{"formula": "Pb3CdSe4", "sg": "Amm2", "case": "at 1 GPa", "xc": "rev-vdW-DF2", "median energy of optical transitions [eV]": 2.537}
{"formula": "Ba2Lu2O5", "sg": "C2/m", "xc": "PBEsol", "median energy of optical transitions [eV]": 8.129}
{"formula": "SrO (strontia)", "sg": "No. 194", "case": "ε_biax = +2% in the (11-20) plane", "xc": "TASK", "median energy of optical transitions [eV]": 10.47}
{"formula": "CoSnTe", "sg": "P21/c", "xc": "r2SCAN", "median energy of optical transitions [eV]": 2.100}
{"formula": "Sr3GeO", "sg": "No. 62", "case": "under 2 GPa pressure", "xc": "PBEsol", "median energy of optical transitions [eV]": 1.734}
{"formula": "β-molybdenum disilicide", "case": "-1.5% [11-20] uniaxial strain, lateral dimensions fixed", "xc": "PBEsol", "median energy of optical transitions [eV]": 3.064, "strain energy per atom [meV per atom]": 4.354, "uniaxial normal stress (compression negative) [GPa]": -6.944}
{"formula": "LiRbGeF6", "sg": "No. 149", "case": "ε_biax = +3% in the (11-20) plane", "xc": "WC", "median energy of optical transitions [eV]": 15.16, "strain energy per atom [meV per atom]": 2.900, "mean in-plane stress (negative in compression) [GPa]": 1.200}
{"formula": "ScNbF8", "sg": "Amm2", "xc": "r2SCAN+D3(BJ)", "median energy of optical transitions [eV]": 9.951}
{"formula": "beta-SrGeP2O8", "case": "ε_biax = +1.2% in the (001) plane", "xc": "PBEsol", "median energy of optical transitions [eV]": 11.42, "strain energy per atom [meV per atom]": 2.091, "mean in-plane stress (negative in compression) [GPa]": 2.640}
{"formula": "SeO2 (selenium(IV) oxide)", "sg": "No. 26", "case": "ε_biax = +0.75% in the (100) plane", "xc": "rev-vdW-DF2", "remark": "doubtful: it relaxed to a cell whose proportions differ from the given one's by over 8%", "median energy of optical transitions [eV]": 6.245, "strain energy per atom [meV per atom]": 0.003, "mean in-plane stress (negative in compression) [GPa]": 0.380}
{"formula": "BiAsO4 (bismuth(III) arsenate)", "sg": "No. 141", "xc": "HSE06", "median energy of optical transitions [eV]": 8.977}
{"formula": "HgZnMg4As4", "sg": "No. 156", "case": "-1.5% strain applied along the [0001] axis", "xc": "r2SCAN", "median energy of optical transitions [eV]": 3.565, "strain energy per atom [meV per atom]": 1.474, "uniaxial normal stress (compression negative) [GPa]": -1.454}
{"formula": "Li2SrGeSe4", "sg": "I-42m", "case": "at 2 GPa", "xc": "GAM", "median energy of optical transitions [eV]": 5.530}
{"formula": "Ag3PO4", "sg": "P-43n", "case": "+1.6% uniaxial strain along [001]", "xc": "r2SCAN", "median energy of optical transitions [eV]": 8.257, "strain energy per atom [meV per atom]": 0.550, "uniaxial normal stress (compression negative) [GPa]": 0.901}